Computed values

strontium yttrium scandium telluride (SrYScTe4) (P2/m), +1.6% (001) biaxial strain
functional: r2SCAN
remark: without LO-TO splitting
ω_max(Γ): 216 1/cm

ZnYGaSe2STe (P1), on the lattice of ZnInGaSe2STe
functional: PBEsol
remark: without LO-TO splitting
ω_max(Γ): 329 1/cm

Fe7Al2 (P-3m1), at 6 GPa
functional: PBEsol
remark: without LO-TO splitting
ω_max(Γ): 388 1/cm

magnesium mercury beryllium sulfide (MgHgBeS3) (Imm2), -3% (001) biaxial strain
functional: r2SCAN
remark: without LO-TO splitting
ω_max(Γ): 558 1/cm

VTi2SiC4 (P3m1), on the lattice of TaTi2SiC4
functional: MACE-MPA-0 (machine-learned potential)
remark: without LO-TO splitting
ω_max(Γ): 627 1/cm

SnCl3 (C2/m), at 6 GPa
functional: PET-OMAD-S+D3(BJ) (machine-learned potential)
remark: doubtful: the cells may differ in a second way, such as a distortion that only some of them made, so their differences needn't come from the stated change; without LO-TO splitting
ω_max(Γ): 380 1/cm

Zr3TiSe2Te6 (P2/m), +2% biaxial (001) strain at constant perpendicular cell length
functional: r²SCAN+D3(BJ)
remark: without LO-TO splitting
ω_max(Γ): 236 1/cm

TlSe-type InGaTe2 (I4/mcm), -2% (110) biaxial strain
functional: PBEsol
remark: without LO-TO splitting
ω_max(Γ): 223 1/cm

Hf3Pt2Au intermetallic (P4/mmm)
functional: PBEsol
remark: without LO-TO splitting
ω_max(Γ): 145 1/cm

K4H2ClBr (P2/m), P = 6 GPa
functional: r2SCAN
remark: without LO-TO splitting
ω_max(Γ): 847 1/cm

CuC2NH2Br (P-1), +2.4% biaxial strain in the (010) plane
functional: r²SCAN+D3(BJ)
remark: without LO-TO splitting
ω_max(Γ): 3190 1/cm

SnGeSi4 (P3m1)
functional: PET-OMAD-S (machine-learned potential)
remark: without LO-TO splitting
ω_max(Γ): 479 1/cm

TiNi5 (Cmmm), -1% uniaxial strain along [001]
functional: r2SCAN
remark: without LO-TO splitting
ω_max(Γ): 284 1/cm

α-ThSi2-type lanthanum digermanide
functional: MACE-MPA-0 (machine-learned potential)
remark: without LO-TO splitting
ω_max(Γ): 194 1/cm

Ti2FeIr2PdAl2 (P-4m2), -2% biaxial strain in the (001) plane
functional: r2SCAN
remark: without LO-TO splitting
ω_max(Γ): 350 1/cm

RbAg2CuS2 (I4/mmm)
functional: PBEsol
remark: without LO-TO splitting
ω_max(Γ): 433 1/cm

rubidium thallium hafnium fluoride (RbTlHfF6) (P312), at the lattice parameters of CsTlHfF6
functional: PBEsol
remark: without LO-TO splitting
ω_max(Γ): 556 1/cm

Sc3TiIn4 intermetallic (I4/mmm)
functional: HSE06
remark: without LO-TO splitting
ω_max(Γ): 248 1/cm

BAl2N3 (Cmc2_1)
functional: PBEsol
remark: without LO-TO splitting
ω_max(Γ): 908 1/cm

tantalum nickel silicide (TaNiSi) (F-43m), -2% (001) biaxial strain
functional: r2SCAN
remark: without LO-TO splitting
ω_max(Γ): 330 1/cm

ZrTa5 intermetallic (Cmmm)
functional: PBEsol
remark: without LO-TO splitting
ω_max(Γ): 176 1/cm

Mg2PH (R-3m)
functional: HSE06
remark: without LO-TO splitting
ω_max(Γ): 732 1/cm

In2PAs (P3m1), at the lattice parameters of In2PSb
functional: PBEsol
remark: without LO-TO splitting
ω_max(Γ): 279 1/cm

β-molybdenum diboride (R-3m), P = 5 GPa
functional: PET-MAD-S 1.6 (machine-learned potential)
remark: without LO-TO splitting
ω_max(Γ): 916 1/cm

ilmenite-type zinc metagermanate, -1.2% (0001) biaxial strain
functional: r2SCAN
remark: without LO-TO splitting
ω_max(Γ): 722 1/cm

LaPtCu4 (P-6m2)
functional: PET-OMAD-S (machine-learned potential)
remark: without LO-TO splitting
ω_max(Γ): 231 1/cm

As2Se3 (P-3m1), +2.4% biaxial strain in the (0001) plane, other dimensions held
functional: rVV10
remark: without LO-TO splitting
ω_max(Γ): 221 1/cm

Ti3InB (Pm-3m)
functional: LDA
remark: without LO-TO splitting
ω_max(Γ): 704 1/cm

LaMnFeSi2 (I-4m2)
functional: PBEsol
remark: without LO-TO splitting
ω_max(Γ): 405 1/cm

CdNbPt2 intermetallic (P4/mmm)
functional: r2SCAN
remark: without LO-TO splitting
ω_max(Γ): 226 1/cm

ZrAgAl intermetallic (P-6m2)
functional: MACE-MPA-0 (machine-learned potential)
remark: without LO-TO splitting
ω_max(Γ): 288 1/cm

Cd3Zn2Al intermetallic (Cmmm)
functional: PET-OMAD-S (machine-learned potential)
remark: without LO-TO splitting
ω_max(Γ): 202 1/cm